Simulation summary

We ran r²SCAN+rVV10 on Sr₂CaLaTe₄ [P2/m] and found that its unscreened Drude ħω_p is 2.85 eV, its minimum principal-axis bare plasma energy ħω_p,min is 2.69 eV, its first (lowest) plasmon energy is 1.11 eV, its threshold photon energy ħω_ib for interband absorption is 0.76 eV, its width of the transparency window above the plasmon is 0.06 eV and its solar absorptivity of the opaque material is 76 %. When Cs2K2IrO6 [C2/m] is calculated with HSE06, the computed E_g (direct) is 1.43 eV.